We ran PET-MAD-S 1.6 (machine-learned potential) on rhombohedral B5P3Sb2 (space group R3m, #160) and found that its volume is 14.2 Å³/atom.

When Ca2RhCuN (space group P4/mmm) is calculated with SG4, the volume is 18.1 Å³/atom.